| formula | space group | case | method | remark | result |
|---|---|---|---|---|---|
| the aqueous cleavage of the Si-N bond of Si(OH)3-NH2 (a cluster model of silicon nitride) by OH⁻ | - | no further explicit waters, etchant at 1 mol/L, associative path | LC-ωPBE-D3(BJ)/SMD//B3LYP-D4 | this method missed its lab check; in ωB97M-V/SMD it lies below a neighboring minimum, so is no barrier from that side; with so few waters the separated reactants lie too high, so the etchant seems too reactive | Gibbs energy at 25 °C of the second transition state, where the silicon–nitrogen bond breaks, referenced to infinitely separated reactants -13.5 kJ mol⁻¹ |
| HI* + O* → OH* + I* on an Si-terminated CoSi2(111) slab | - | - | rev-vdW-DF2 | - | I–H distance in the transition state, breaking bond 1.64 Å; H–O distance in the transition state, forming bond 2.85 Å; imaginary frequency of the transition state (magnitude, rigid slab) 199 cm^-1; net atomic Bader charges summed over the adsorbate in the transition state -1.34 e; ZPE(TS) − ZPE(reactant state) -0.02 eV |
| pristine (001) facet of C54-type TiSi2 | - | surface Ti atom (bonded to 8 Si, and to 2 N of the adsorbate; 1.8 Å below the adsorbate-free surface's top heavy atom) beside intact adsorbed N2, adsorption density 0.64 nm⁻² | r2SCAN on r2SCAN+rVV10 geometries | the thin slab distorts; the surface is metastable, as it has a lower form; a bond of the surface opens | ground-state QTAIM charge of Ti 1.37 e; net Bader charge of the core-ionized titanium atom, core-hole charge included 0.96 e |
| F–Si(100)(2×1) with one Si–F bond per dimer atom | - | C atom (bonded to H, N and C; one of 2 alike) of intact adsorbed pyridine, adsorption density 0.85 nm⁻² | r2SCAN+rVV10 | at best metastable, as a reacted form is lower | carbon–hydrogen bond length 1.08 Å; carbon–nitrogen bond length 1.35 Å; carbon–carbon bond length 1.38 Å; height along the surface normal, measured from the adsorbate-free slab's topmost heavy atom 1.3 Å |
| Hf0.5Zr0.5O2/SiO2 on Si(001) | - | Zr atom (bonded to 6 O at 1.97 to 2.21 Å; 4.9 Å into the amorphous Hf0.5Zr0.5O2 from the SiO2/Hf0.5Zr0.5O2 interface nearest the channel's upper face) in a stack | r2SCAN ΔSCF on HSE06 geometries | atoms' shifts narrowly missed their lab check; one small model of the interface; a final state kept from drawing electrons into an empty level | Zr 3d CLS vs. mean BE inside a-Hf0.5Zr0.5O2 -0.04 eV |
| monoclinic indium gallium zinc oxide | P2/m | indium vacancy (VIn), Ga and Zn ordered in rows, charge -1, spin 1, on the In site with 6 O at a mean 2.19 Å, about C2h symmetry, nucleus: Zn with 5 O at 1.96 to 2.21 Å, 2.02 Å from the atom with the most spin, mean of 2 alike | r2SCAN on HSE06 geometries | this charge is never the stable one; the isotropic part lacks core polarization | a_iso(⁶⁷Zn) -12.8 MHz; axial hyperfine parameter b(⁶⁷Zn) (where A∥ = a + 2b) 1.94 MHz |
| reaction [In(H2O)6]³⁺ + SO3²⁻ ⇌ [In(SO3)(H2O)5]⁺ + H2O in aqueous solution | - | ligand, in any protonation state: sulfite | r2SCAN-D4/SMD//B3LYP-D4 with no outer waters | the same calculation in ωB97M-V/SMD missed its lab check; the method's mean absolute error on like measurements is 8.8 log units | base-10 logarithm of the binding constant K at 25 °C 25.9 |
| amorphous HfO2 with 6.7 OH/nm² | - | reaction [C4H9O3P]H* + HfI4 → [C4H9O3P]HfI3* + HI at a full inhibitor layer of butylphosphonic acid (bound by BuPO3H2 + OH* → PC4H10O3* + H2O; 3.3 per nm²), less one molecule per cell,, 1.19 nm² surface unit cell, gas-phase pressure of 10 Pa | transition-state theory on optB88-vdW//r2SCAN+rVV10 | not checked against measurements; one patch of a glass that a learned potential made; with estimated vibrations | log10 of the net turnover frequency in s⁻¹ at 150 °C, neglecting competing reactions 2.6; log10 of the net turnover frequency in s⁻¹ at 250 °C, neglecting competing reactions 3.9; log10 of the net turnover frequency in s⁻¹ at 350 °C, neglecting competing reactions 3.7 |
| β-gallia | C2/m | mercury on the gallium site (HgGa), Ga sublattice position coordinated by 6 O atoms, mean separation 2.00 Å, total spin magnetization 2 μB (charge state +1), 1 μB (charge state 0) | HISS | this method missed its lab check | trap level Et − Ev (+/0) 1.54 eV; trap depth Ec − Et (+/0) 3.86 eV |
| gas-phase dissociative ionization e⁻ + SiMe(SiH3) → Si(SiH3)⁺ + CH3 + 2 e⁻ | - | - | B2GP-PLYP-D3(BJ)//ωB97X-D3(BJ) | not checked against measurements | minimum energy thermochemically required for the reaction at 0 K 10.57 eV |
| orthorhombic PdBa2 | Pnma | at the r2SCAN equilibrium geometry, lattice constants ordered b < a < c | r2SCAN + spin-orbit coupling + Boltzmann transport with a constant mean free path | the same calculation in r2SCAN missed its lab check; so anisotropic that a polycrystal's value can lie far from the mean | 1/(e·abs(mean RH)) at 295 K 1.06 ×10²² cm⁻³; 295 K Hall mobility per nm of MFP 1.72 cm²/Vs |
| gas-phase ion-pair formation e⁻ + GaCl3(py) → GaCl2(py)⁺ + Cl⁻ + e⁻ | - | py: pyridine | ωB97M-V//ωB97X-D3(BJ) | not checked against measurements | minimum energy thermochemically required for the reaction at 0 K 6.94 eV |